Relaxed structures from a DFT study of an O vacancy near the interface of amorphous La2O3 on amorphous HfO2

They can include metastable forms and reference structures, such as a clean host or a free molecule. Learned potentials proposed many of the starting structures, and made any amorphous part.

A periodic cell (Hf40La36O133, charge +2), relaxed in r2SCAN:
209
Lattice="11 0 0 0 11 0 0 0 24.8596" pbc="T T T"
Hf 9.702 6.845 0.138
La 1.911 9.272 0.063
O 8.244 2.183 0.35
O 4.527 6.189 0.309
La 1.446 4.477 0.72
O 1.09 0.138 0.923
La 7.562 10.77 0.899
La 4.397 1.986 0.961
O 10.993 8.041 1.005
La 7.496 4.348 1.544
O 0.12 2.953 1.635
O 6.152 8.602 1.565
O 9.18 5.92 1.87
O 2.846 8.457 1.959
O 5.829 0.632 2.267
O 3.485 3.695 2.278
O 9.157 0.116 2.793
La 3.937 5.993 2.869
La 0.565 0.728 3.044
O 1.36 5.649 2.964
O 6.244 5.644 3.101
La 4.53 9.691 3.208
La 0.703 7.887 3.306
La 7.592 7.585 3.515
O 8.045 3.423 3.598
La 10.428 4.207 3.707
O 3.073 0.448 3.819
La 7.431 1.171 4.042
O 9.651 7.782 4.429
La 3.353 2.681 4.535
O 6.562 9.396 4.542
O 0.761 9.917 4.485
O 0.839 2.529 4.557
O 3.849 7.988 4.821
O 4.082 4.898 5.023
O 5.673 2.249 5.279
La 6.425 4.473 5.396
O 7.258 6.656 5.764
La 9.746 9.954 5.791
O 10.01 4.348 5.922
O 8.437 0.868 6.124
La 2.544 10.505 6.123
La 2.64 6.406 6.494
O 0.622 7.561 6.482
La 5.605 8.239 6.558
O 2.742 1.892 6.738
La 9.554 6.5 6.671
La 0.436 2.61 6.956
O 5.021 10.455 7.09
O 0.472 10.828 7.18
La 6.532 1.198 7.453
O 1.681 4.525 7.689
O 3.077 8.608 7.729
O 9.089 8.766 7.694
O 6.47 3.52 7.866
O 4.4 5.779 7.904
La 3.864 3.443 8.29
La 0.641 8.803 8.536
O 9.624 5.967 8.957
O 5.895 8.137 9.072
La 4.314 9.964 9.342
O 0.487 2.367 9.361
O 7.432 0.215 9.523
O 4.523 1.358 9.512
La 7.697 4.784 9.561
La 8.022 8.906 9.766
La 0.596 4.941 9.953
La 4.037 6.591 10.013
O 1.752 7.071 9.976
O 2.068 10.307 9.964
La 9.72 0.947 10.202
O 2.898 4.014 10.382
O 10.246 9.556 10.398
O 9.018 3.286 10.547
La 2.126 1.425 10.743
O 5.879 4.114 11.114
La 6.177 1.783 11.305
O 3.936 8.575 11.551
O 7.834 5.981 11.701
La 1.334 8.836 11.771
O 8.386 1.151 12.158
O 0.113 1.332 12.216
O 3.899 1.634 12.343
O 10.831 7.065 12.34
O 7.664 9.529 12.333
O 0.961 4.626 12.428
O 4.43 5.899 12.358
La 3.179 3.901 12.792
Hf 6.381 5.166 12.814
La 9.633 3.223 12.878
La 8.717 7.658 13.093
O 2.073 10.73 13.192
O 7.215 3.32 13.328
Hf 4.258 7.715 13.329
O 6.058 0.772 13.61
O 2.253 7.491 13.584
Hf 8.064 10.953 13.65
O 6.257 7.203 13.671
Hf 0.771 6.157 13.822
Hf 3.904 0.381 13.992
Hf 0.452 0.572 14.138
O 9.914 9.878 14.127
O 4.45 9.451 14.414
O 5.257 4.4 14.484
O 9.622 1.52 14.555
O 1.38 2.279 14.616
O 10.618 4.555 14.724
O 7.936 5.848 14.823
Hf 6.314 2.474 14.946
O 2.417 5.033 14.88
O 4.213 2.026 15.047
O 10.347 7.241 15.021
O 7.686 8.98 15.433
O 4.485 7.075 15.484
O 7.523 0.799 15.676
Hf 6.591 7.133 15.736
O 2.742 10.89 15.884
Hf 1.157 3.706 15.962
O 8.104 3.351 16.058
Hf 4.152 4.907 16.114
Hf 9.415 5.421 16.146
Hf 9.757 8.923 16.063
O 0.019 0.037 16.201
Hf 3.992 9.111 16.401
O 5.152 0.036 16.462
Hf 9.321 1.458 16.67
O 5.482 3.038 16.858
O 2.937 3.453 16.881
O 0.429 5.678 16.889
Hf 6.867 10.279 17.024
Hf 3.798 1.552 17.148
O 8.72 7.192 17.052
O 10.713 2.928 17.17
O 5.972 5.592 17.199
O 2.263 8.389 17.163
O 5.796 8.46 17.229
O 8.867 10.455 17.427
Hf 1.483 10.361 17.538
O 3.369 6.057 17.637
O 10.888 8.933 17.743
Hf 7.138 3.671 17.86
O 1.884 1.398 18.04
O 8.797 4.881 18.06
O 7.932 1.836 18.214
O 3.523 10.329 18.247
Hf 1.469 6.649 18.264
Hf 4.886 6.277 18.938
O 1.433 4.545 19.032
O 6.297 10.363 18.971
O 10.137 1.086 19.118
O 4.66 1.728 19.112
Hf 0.614 2.654 19.164
Hf 8.902 6.539 19.163
O 8.515 8.534 19.221
Hf 9.882 10.049 19.318
O 0.959 10.342 19.549
O 6.896 6.526 19.649
O 10.886 6.983 19.655
O 4.487 4.598 19.828
O 7.074 3.459 19.87
Hf 4.507 10.828 19.912
O 2.701 6.696 20.089
O 4.818 7.953 20.065
Hf 6.715 8.663 20.121
Hf 8.479 1.892 20.351
O 10.005 3.295 20.394
O 1.763 2.637 20.842
Hf 5.287 2.864 20.761
Hf 2.478 4.722 20.815
O 8.537 10.79 20.831
O 3.202 9.687 21.142
O 10.39 9.146 21.236
O 9.139 5.874 21.295
O 5.765 9.975 21.372
Hf 1.275 9.979 21.455
O 4.166 1.09 21.611
O 6.742 1.726 21.642
O 0.696 5.23 21.607
Hf 10.893 7.069 21.78
Hf 3.663 7.699 21.829
O 7.591 7.999 21.778
O 3.783 3.539 22.007
O 6.197 4.297 22.317
Hf 10.2 4.021 22.354
O 1.572 8.158 22.421
O 9.109 2.214 22.482
O 3.073 5.894 22.548
Hf 7.425 6.014 22.47
Hf 8.627 9.566 22.555
O 1.123 0.431 22.709
O 5.449 6.744 22.699
Hf 2.495 2.042 22.784
Hf 5.042 10.741 23.08
O 9.681 7.899 23.238
O 0.693 3.057 23.409
Hf 7.28 2.656 23.463
O 8.492 4.5 23.477
Hf 4.554 4.844 23.575
O 4.149 8.866 23.659
O 6.753 9.51 23.802
O 10.868 5.643 24.013
O 3.427 0.606 24.072
O 9.282 10.507 24.125
O 6.092 1.046 24.168
O 3.14 3.401 24.326
O 7.512 6.746 24.44
La 10.482 1.427 24.615
Hf 5.732 7.805 24.642
O 5.86 3.665 24.777

A periodic cell (Hf40La36O133, charge +2), relaxed in HSE06:
209
Lattice="11 0 0 0 11 0 0 0 24.8596" pbc="T T T"
Hf 9.707 6.829 0.15
La 1.911 9.244 0.086
O 4.548 6.198 0.316
O 8.261 2.198 0.355
La 1.445 4.425 0.743
O 1.074 0.097 0.928
La 4.44 2.005 0.944
La 7.558 10.777 0.898
O 0.005 8.023 1.012
La 7.495 4.357 1.579
O 6.18 8.611 1.56
O 0.135 2.896 1.651
O 9.128 5.955 1.889
O 2.84 8.441 1.971
O 5.828 0.629 2.269
O 3.5 3.668 2.296
O 9.151 0.134 2.787
La 3.921 5.959 2.886
La 0.56 0.691 3.042
O 1.341 5.626 2.958
O 6.223 5.628 3.12
La 4.535 9.664 3.2
La 0.676 7.859 3.295
La 7.581 7.56 3.532
O 8.058 3.434 3.613
La 10.456 4.159 3.717
O 3.086 0.398 3.864
La 7.439 1.198 4.023
O 9.639 7.796 4.44
O 0.855 2.483 4.55
La 3.373 2.637 4.53
O 6.51 9.336 4.537
O 0.751 9.883 4.469
O 3.846 7.952 4.823
O 4.058 4.872 5.027
O 5.686 2.255 5.271
La 6.382 4.483 5.41
O 7.253 6.64 5.773
La 9.752 9.935 5.789
O 10.108 4.353 5.913
O 8.384 0.802 6.09
La 2.536 10.485 6.101
La 2.635 6.395 6.505
O 0.619 7.518 6.514
La 5.589 8.242 6.539
O 2.767 1.895 6.733
La 9.556 6.481 6.665
La 0.494 2.61 6.953
O 5.024 10.453 7.089
O 0.484 10.806 7.148
La 6.527 1.201 7.43
O 1.714 4.501 7.713
O 3.074 8.604 7.709
O 9.12 8.745 7.693
O 6.478 3.515 7.87
O 4.383 5.77 7.917
La 3.866 3.443 8.309
La 0.636 8.809 8.527
O 9.629 5.888 8.919
O 5.888 8.166 9.068
O 0.5 2.334 9.344
La 4.298 9.965 9.307
O 7.454 0.25 9.49
O 4.509 1.341 9.534
La 7.728 4.757 9.579
La 8.017 8.972 9.732
La 0.6 4.909 9.931
La 4.028 6.622 9.998
O 1.747 7.067 9.97
O 2.074 10.296 9.961
La 9.723 0.973 10.214
O 2.884 3.974 10.39
O 10.246 9.586 10.358
O 9.099 3.321 10.565
La 2.123 1.405 10.744
O 5.897 4.087 11.114
La 6.139 1.775 11.312
O 3.93 8.572 11.539
O 7.841 5.963 11.715
La 1.345 8.825 11.749
O 8.359 1.168 12.14
O 0.099 1.342 12.207
O 4.436 5.902 12.323
O 7.681 9.527 12.315
O 3.871 1.657 12.357
O 0.95 4.656 12.411
O 10.816 7.112 12.357
La 3.164 3.924 12.768
Hf 6.376 5.155 12.805
La 9.621 3.227 12.881
La 8.7 7.659 13.098
O 2.053 10.729 13.184
O 7.214 3.324 13.337
Hf 4.257 7.713 13.316
O 6.04 0.774 13.593
O 2.255 7.48 13.552
Hf 8.054 10.962 13.629
O 6.25 7.197 13.664
Hf 0.763 6.168 13.806
Hf 3.881 0.386 13.992
Hf 0.43 0.573 14.122
O 9.89 9.886 14.126
O 4.421 9.451 14.405
O 9.601 1.515 14.535
O 5.237 4.391 14.467
O 1.359 2.276 14.603
O 10.609 4.57 14.715
O 7.931 5.866 14.843
Hf 6.304 2.473 14.944
O 2.408 5.028 14.866
O 10.339 7.252 15.028
O 4.213 2.011 15.063
O 7.68 8.975 15.439
O 4.475 7.072 15.467
O 7.507 0.785 15.661
Hf 6.57 7.136 15.731
Hf 1.146 3.704 15.945
O 2.733 10.892 15.886
O 8.086 3.314 16.052
Hf 4.141 4.905 16.102
Hf 9.437 5.479 16.139
Hf 9.751 8.953 16.065
O 0.007 0.041 16.186
Hf 3.974 9.125 16.398
O 5.141 0.027 16.466
Hf 9.302 1.471 16.649
O 5.477 3.047 16.855
O 2.925 3.454 16.866
O 0.444 5.672 16.882
Hf 6.858 10.273 17.014
O 8.745 7.225 17.067
Hf 3.796 1.555 17.152
O 10.717 2.916 17.17
O 5.961 5.598 17.193
O 2.255 8.4 17.179
O 5.778 8.464 17.21
O 8.855 10.474 17.427
Hf 1.475 10.38 17.544
O 3.377 6.057 17.635
O 10.875 8.981 17.744
Hf 7.144 3.669 17.848
O 1.881 1.409 18.049
O 8.783 4.904 18.028
O 7.952 1.851 18.221
O 3.515 10.351 18.244
Hf 1.488 6.635 18.265
Hf 4.888 6.279 18.94
O 6.287 10.351 18.966
O 4.665 1.735 19.117
O 1.428 4.561 19.052
Hf 8.892 6.553 19.149
O 10.141 1.099 19.165
Hf 0.607 2.665 19.173
O 8.515 8.546 19.241
Hf 9.877 10.066 19.325
O 6.895 6.546 19.64
O 10.884 6.998 19.626
O 0.953 10.352 19.555
O 4.48 4.61 19.84
O 7.07 3.466 19.86
Hf 4.507 10.84 19.91
O 2.697 6.703 20.088
O 4.824 7.946 20.076
Hf 6.715 8.675 20.135
Hf 8.487 1.907 20.368
O 10.008 3.313 20.414
Hf 5.295 2.88 20.768
Hf 2.481 4.733 20.828
O 1.759 2.662 20.853
O 8.533 10.794 20.854
O 3.206 9.694 21.13
O 10.398 9.168 21.239
O 9.147 5.904 21.276
O 5.754 9.985 21.371
Hf 1.288 9.994 21.457
O 4.176 1.099 21.613
O 6.754 1.755 21.651
O 0.702 5.258 21.655
Hf 10.894 7.091 21.721
Hf 3.667 7.715 21.833
O 7.596 8.013 21.788
O 3.786 3.548 22.012
O 6.193 4.31 22.323
Hf 10.222 4.02 22.382
O 1.577 8.169 22.407
O 9.126 2.217 22.497
O 3.095 5.906 22.541
Hf 7.432 6.025 22.462
Hf 8.652 9.557 22.566
O 1.148 0.433 22.72
O 5.46 6.757 22.709
Hf 2.508 2.051 22.793
Hf 5.054 10.755 23.085
O 9.717 7.865 23.228
O 0.705 3.035 23.43
O 8.494 4.51 23.442
Hf 7.298 2.673 23.474
Hf 4.561 4.859 23.583
O 4.153 8.88 23.661
O 6.755 9.527 23.805
O 3.455 0.637 24.084
O 10.851 5.545 24.136
O 9.284 10.496 24.142
O 6.112 1.057 24.173
O 3.158 3.417 24.334
O 7.525 6.755 24.425
La 10.49 1.407 24.625
Hf 5.748 7.812 24.639
O 5.882 3.68 24.788

A periodic cell (Hf40La36O133, charge +1, net moment 1 μB), relaxed in HSE06:
209
Lattice="11 0 0 0 11 0 0 0 24.8596" pbc="T T T"
La 2.006 9.175 0.121
O 4.486 6.176 0.301
Hf 9.746 6.955 0.258
O 8.288 2.194 0.357
La 1.349 4.541 0.393
La 7.618 10.683 0.941
O 0.862 10.906 0.86
O 0.478 7.518 0.963
La 4.344 1.939 1.081
O 0.281 3.006 1.519
La 7.569 4.353 1.504
O 6.015 8.609 1.596
O 9.418 5.717 1.799
O 2.927 8.481 2.068
O 5.975 0.654 2.282
O 3.48 3.827 2.266
La 3.977 5.977 2.808
O 9.243 0.191 2.874
La 0.651 0.781 2.948
O 3.198 0.804 3.126
O 6.308 5.694 3.053
La 4.553 9.782 3.212
La 0.788 7.966 3.39
La 7.62 7.668 3.476
O 8.124 3.505 3.586
La 10.591 4.284 3.713
O 1.523 5.865 3.803
La 7.545 1.28 3.998
O 9.672 7.904 4.442
O 0.909 2.546 4.521
La 3.393 2.735 4.498
O 6.514 9.341 4.525
O 0.938 10.053 4.476
O 4.206 4.928 4.98
O 3.75 8.3 5.025
O 5.714 2.279 5.239
La 6.493 4.52 5.305
O 7.281 6.673 5.77
La 9.829 10.013 5.782
O 10.071 4.386 5.886
O 8.434 0.854 6.119
La 2.599 10.422 6.212
La 2.547 6.364 6.314
O 0.627 7.649 6.499
La 9.565 6.547 6.629
La 5.593 8.238 6.556
O 2.801 1.932 6.693
La 0.506 2.625 6.912
O 5.035 10.471 7.121
O 0.534 10.818 7.197
La 6.53 1.23 7.394
O 1.685 4.528 7.638
O 9.108 8.806 7.669
O 4.296 5.858 7.843
O 3.014 8.731 7.846
O 6.45 3.533 7.914
La 3.88 3.503 8.258
La 0.628 8.815 8.568
O 9.614 5.941 8.894
O 5.88 8.175 9.076
O 0.505 2.37 9.315
La 4.31 9.991 9.367
O 7.428 0.287 9.491
O 4.452 1.382 9.548
La 7.729 4.782 9.579
La 8.009 9.008 9.707
La 0.567 4.916 9.911
La 3.954 6.642 9.949
O 1.688 7.082 10.004
O 2.061 10.332 10.033
La 9.722 1.002 10.203
O 2.891 4.075 10.343
O 10.213 9.624 10.374
O 9.144 3.368 10.555
La 2.126 1.445 10.719
O 5.906 4.082 11.12
La 6.116 1.785 11.305
O 3.91 8.584 11.544
O 7.855 5.94 11.738
La 1.323 8.848 11.778
O 8.347 1.183 12.125
O 0.088 1.35 12.202
O 4.439 5.908 12.302
O 7.653 9.532 12.311
O 3.846 1.677 12.372
O 0.93 4.654 12.399
O 10.795 7.12 12.37
La 3.155 3.959 12.742
Hf 6.371 5.149 12.812
La 9.609 3.238 12.884
La 8.679 7.667 13.106
O 2.034 10.719 13.219
O 7.206 3.318 13.35
Hf 4.25 7.709 13.309
O 2.248 7.463 13.547
O 6.025 0.773 13.586
Hf 8.039 10.971 13.615
O 6.241 7.187 13.666
Hf 0.745 6.163 13.805
Hf 3.863 0.381 13.998
Hf 0.404 0.573 14.121
O 9.863 9.881 14.114
O 4.408 9.445 14.408
O 9.579 1.51 14.534
O 5.216 4.375 14.465
O 1.337 2.263 14.613
O 10.597 4.567 14.718
O 2.394 5.013 14.862
O 7.919 5.853 14.851
Hf 6.294 2.461 14.955
O 10.333 7.247 15.032
O 4.211 1.982 15.086
O 4.46 7.056 15.461
O 7.669 8.945 15.451
O 7.492 0.752 15.658
Hf 6.551 7.115 15.739
O 2.732 10.872 15.91
Hf 1.133 3.695 15.951
O 8.063 3.287 16.061
Hf 4.126 4.886 16.111
Hf 9.741 8.945 16.071
O 10.992 0.002 16.179
Hf 9.428 5.483 16.152
Hf 3.958 9.101 16.405
O 5.133 0.003 16.496
Hf 9.281 1.444 16.655
O 5.464 3.03 16.87
O 2.912 3.425 16.861
O 0.43 5.652 16.893
Hf 6.846 10.24 17.032
O 8.755 7.214 17.083
Hf 3.787 1.523 17.17
O 10.707 2.881 17.165
O 5.946 5.577 17.191
O 2.24 8.373 17.184
O 5.761 8.439 17.208
O 8.841 10.444 17.437
O 3.367 6.036 17.637
Hf 1.464 10.345 17.559
O 10.864 8.954 17.752
Hf 7.133 3.657 17.859
O 8.77 4.892 18.032
O 1.871 1.37 18.056
O 7.935 1.822 18.215
Hf 1.462 6.594 18.304
O 3.502 10.304 18.268
O 1.442 4.513 19.024
Hf 4.867 6.253 18.96
O 6.271 10.296 18.986
O 4.648 1.679 19.14
O 10.139 1.048 19.163
Hf 0.595 2.627 19.166
Hf 8.914 6.524 19.185
O 8.506 8.505 19.255
Hf 9.876 10.011 19.345
O 6.883 6.515 19.635
O 0.953 10.297 19.578
O 10.887 6.951 19.667
O 4.487 4.561 19.833
O 7.059 3.418 19.867
Hf 4.494 10.78 19.938
O 2.739 6.644 20.093
O 4.819 7.922 20.103
Hf 6.714 8.625 20.168
O 9.971 3.295 20.34
Hf 8.469 1.854 20.363
O 1.748 2.617 20.844
Hf 5.289 2.837 20.776
Hf 2.467 4.681 20.825
O 8.511 10.747 20.826
O 3.187 9.638 21.16
O 9.115 5.861 21.312
O 10.378 9.107 21.264
O 5.759 9.952 21.407
O 0.684 5.206 21.548
Hf 1.261 9.937 21.482
O 4.151 1.051 21.646
O 6.732 1.691 21.653
O 7.596 7.947 21.82
Hf 10.861 7.027 21.911
Hf 3.651 7.652 21.858
O 3.773 3.506 22.015
Hf 10.153 4.024 22.291
O 6.165 4.246 22.324
O 9.113 2.192 22.438
Hf 7.399 5.955 22.505
O 1.574 8.12 22.451
O 3.044 5.844 22.585
Hf 8.603 9.555 22.573
O 1.121 0.439 22.682
O 5.428 6.691 22.715
Hf 2.519 1.997 22.785
Hf 5.045 10.717 23.127
O 0.682 3.106 23.397
O 8.445 4.415 23.437
O 9.727 8.032 23.362
Hf 7.274 2.598 23.494
Hf 4.558 4.792 23.604
O 10.696 5.726 23.744
O 4.155 8.827 23.671
O 6.737 9.462 23.839
O 9.159 10.665 24.043
O 3.414 0.577 24.121
O 6.088 1.004 24.216
O 3.125 3.358 24.338
O 7.479 6.64 24.463
La 10.49 1.419 24.57
Hf 5.751 7.771 24.667
O 5.868 3.639 24.8

A periodic cell (Hf40La36O133, charge +1, net moment 1 μB), relaxed in HSE06:
209
Lattice="11 0 0 0 11 0 0 0 24.8596" pbc="T T T"
La 1.989 9.287 0.09
Hf 9.671 7.018 0.226
O 4.483 6.186 0.307
O 8.256 2.226 0.357
La 1.292 4.623 0.538
O 1.017 0.092 0.914
O 0.298 7.824 0.933
La 7.603 10.67 0.937
La 4.462 2 0.967
La 7.557 4.36 1.492
O 0.217 3.006 1.563
O 6.04 8.595 1.574
O 9.397 5.736 1.747
O 2.87 8.546 2.021
O 5.886 0.625 2.284
O 3.747 3.651 2.385
O 9.233 0.221 2.811
La 3.978 5.906 2.814
O 1.452 5.637 2.916
La 0.637 0.722 3.042
O 6.317 5.679 3.074
La 4.571 9.7 3.231
La 0.764 7.871 3.274
La 7.646 7.624 3.456
O 8.103 3.482 3.571
La 10.539 4.204 3.654
O 3.112 0.458 3.851
La 7.511 1.252 3.993
O 9.707 7.749 4.405
O 0.787 9.903 4.448
O 0.928 2.532 4.526
O 6.611 9.342 4.533
La 3.443 2.669 4.568
O 4.138 4.95 5.022
O 3.846 8.141 4.954
O 5.758 2.291 5.288
La 6.47 4.529 5.303
O 7.303 6.647 5.781
La 9.787 9.938 5.759
O 10.142 4.367 5.873
O 8.439 0.819 6.077
La 2.583 10.455 6.089
La 2.69 6.426 6.517
O 0.669 7.54 6.511
La 5.672 8.265 6.537
La 9.601 6.483 6.638
O 2.807 1.907 6.753
La 0.531 2.634 6.924
O 5.053 10.464 7.093
O 0.523 10.787 7.126
La 6.573 1.215 7.406
O 1.735 4.519 7.703
O 9.136 8.759 7.672
O 3.086 8.604 7.783
O 6.494 3.485 7.96
O 4.397 5.771 7.958
La 3.903 3.45 8.326
La 0.66 8.825 8.525
O 9.637 5.886 8.902
O 5.918 8.177 9.077
O 0.499 2.337 9.322
La 4.321 9.97 9.314
O 7.47 0.256 9.486
O 4.492 1.343 9.565
La 7.731 4.771 9.587
La 8.043 8.983 9.72
La 0.595 4.901 9.924
La 4.017 6.64 10.011
O 1.735 7.066 9.996
O 2.088 10.298 9.977
La 9.724 0.997 10.215
O 2.876 3.963 10.401
O 10.26 9.61 10.355
O 9.134 3.352 10.581
La 2.129 1.411 10.731
O 5.891 4.085 11.13
La 6.126 1.78 11.314
O 3.931 8.579 11.556
O 7.834 5.959 11.733
La 1.335 8.83 11.753
O 8.35 1.179 12.14
O 0.096 1.347 12.214
O 4.424 5.9 12.333
O 7.678 9.533 12.313
O 3.855 1.658 12.37
O 0.934 4.661 12.417
O 10.797 7.123 12.368
La 3.148 3.924 12.778
Hf 6.366 5.152 12.821
La 9.616 3.233 12.894
La 8.681 7.663 13.111
O 2.041 10.722 13.201
Hf 4.245 7.709 13.329
O 7.205 3.322 13.352
O 6.03 0.771 13.596
O 2.241 7.479 13.559
Hf 8.047 10.969 13.629
O 6.238 7.194 13.676
Hf 0.746 6.171 13.811
Hf 3.871 0.378 13.999
Hf 0.418 0.571 14.13
O 9.873 9.883 14.129
O 4.41 9.445 14.418
O 9.586 1.507 14.542
O 5.219 4.383 14.477
O 1.337 2.276 14.616
O 10.596 4.573 14.725
O 7.913 5.856 14.85
O 2.39 5.029 14.876
Hf 6.292 2.467 14.956
O 10.324 7.248 15.034
O 4.202 1.997 15.073
O 7.663 8.966 15.443
O 4.461 7.064 15.476
O 7.493 0.774 15.665
Hf 6.558 7.128 15.746
O 2.719 10.88 15.897
Hf 1.13 3.707 15.96
O 8.068 3.308 16.063
Hf 4.125 4.9 16.116
Hf 9.732 8.946 16.073
O 10.992 0.022 16.191
Hf 9.418 5.479 16.154
Hf 3.955 9.112 16.41
O 5.125 0.018 16.478
Hf 9.285 1.455 16.663
O 5.462 3.037 16.866
O 2.913 3.439 16.864
O 0.419 5.667 16.898
Hf 6.84 10.262 17.027
O 8.726 7.219 17.071
Hf 3.779 1.539 17.162
O 10.699 2.903 17.169
O 5.941 5.587 17.203
O 2.236 8.386 17.19
O 5.763 8.457 17.214
O 8.836 10.452 17.433
O 3.359 6.047 17.642
Hf 1.457 10.361 17.556
O 10.86 8.959 17.752
Hf 7.126 3.67 17.858
O 8.764 4.903 18.041
O 1.864 1.39 18.05
O 7.924 1.835 18.214
Hf 1.452 6.617 18.3
O 3.497 10.329 18.254
O 1.431 4.525 19.026
Hf 4.857 6.262 18.963
O 6.263 10.327 18.976
O 10.125 1.068 19.143
O 4.637 1.705 19.127
Hf 0.587 2.642 19.169
Hf 8.905 6.538 19.19
O 8.498 8.519 19.245
Hf 9.866 10.029 19.338
O 6.873 6.525 19.65
O 0.941 10.33 19.571
O 10.879 6.968 19.666
O 4.463 4.576 19.843
O 7.041 3.435 19.863
Hf 4.483 10.809 19.928
O 2.72 6.665 20.088
O 4.803 7.944 20.083
Hf 6.7 8.646 20.145
Hf 8.457 1.875 20.352
O 9.964 3.304 20.351
Hf 5.266 2.854 20.778
Hf 2.451 4.702 20.825
O 8.502 10.774 20.816
O 1.726 2.633 20.859
O 3.173 9.665 21.142
O 9.107 5.887 21.3
O 10.37 9.138 21.255
O 5.747 9.973 21.387
Hf 1.248 9.968 21.477
O 4.142 1.077 21.629
O 6.723 1.71 21.642
O 0.668 5.219 21.557
Hf 3.636 7.685 21.84
O 7.568 7.983 21.803
Hf 10.854 7.047 21.905
O 3.748 3.521 22.031
Hf 10.157 4.032 22.308
O 6.145 4.272 22.308
O 9.103 2.202 22.444
O 1.56 8.153 22.441
Hf 7.381 5.981 22.47
O 3.032 5.879 22.563
Hf 8.583 9.588 22.566
O 1.123 0.437 22.72
O 5.406 6.721 22.699
Hf 2.472 2.046 22.815
Hf 5.04 10.745 23.1
O 9.667 8.025 23.304
O 0.653 3.103 23.415
O 8.437 4.445 23.416
Hf 7.283 2.629 23.463
Hf 4.522 4.831 23.589
O 4.144 8.864 23.656
O 10.708 5.772 23.779
O 6.731 9.489 23.822
O 3.434 0.628 24.099
O 9.189 10.642 24.071
O 6.109 1.021 24.189
O 3.09 3.438 24.377
O 7.455 6.66 24.432
La 10.475 1.451 24.635
Hf 5.731 7.79 24.646
O 5.859 3.659 24.766
